{"compound": "Ga₂AlB₂P₅", "space_group": "R3m", "system": "ordered R3m structure with 43% unlike-atom pairs", "method": "DFT (r2SCAN)", "energy per atom referenced to the R3m-ordered phase with 14% unlike pairs [meV per atom]": 13.34}
{"compound": "GaAl₃BAs₅", "space_group": "R3m", "system": "ordered R3m structure with 29% unlike-atom pairs", "method": "hybrid DFT (HSE06)", "energy per atom referenced to the R3m-ordered phase with 14% unlike pairs [meV per atom]": 6.927}